crystal	case	functional	remark	result
the gas-phase dissociation SiF4(PMe3)⁺ (in loosely held pieces) → SiF4 + PMe3⁺	-	ωB97M-V//ωB97X-D3(BJ)	not checked against measurements	0 K dissociation energy 0.13 eV
a-In–Ga–Zn–O with cation ratio In:Ga:Zn = 1:1:2	In atom (neighbours O at 2.06, 2.07, 2.08, 2.17 and 2.23 Å; nearest metal Ga at 3.05 Å; 2.83 Å from the defect) at an O vacancy holding two H (charge +1; as two H on metals; the missing O was bonded to 1 In and 3 Zn; nearest metals Zn at 1.8 Å, Zn at 2.1 Å, In at 2.1 Å, Zn at 2.6 Å and Zn at 3.5 Å)	HSE06 on r2SCAN geometries	a learned potential made the glass; this form is never the stable one in HSE06	l = 0 component of the spin population in the atom's PAW augmentation sphere -0.001 electrons; p spin population ρp inside the atom's PAW sphere -0.001 electrons; nd↑ − nd↓ in the atom's PAW sphere 0.000 electrons
amorphous ternary oxide containing indium and zinc in a mole ratio of 1 to 2	O atom (bonded to 4 Zn at 1.92 to 2.03 Å), defect-free, melt-quenched sample 1	r2SCAN with semicore states	such values missed their lab check; a learned potential made the glass	¹⁷O C_Q -1.08 MHz
HF on the 0.5 ML threefold-O (2×1) precovered W(110) surface	undissociated, 0.88 molecules/nm²	r2SCAN+rVV10	-	surface deformation energy 0.10 eV; deformation energy of the adsorbate 0.07 eV; interaction energy between the deformed adsorbate and the deformed surface -0.60 eV; nonlocal dispersion contribution to the adsorption energy -0.12 eV; zero-point vibrational energy difference upon adsorption 0.06 eV; highest adsorbate harmonic frequency 3035 cm⁻¹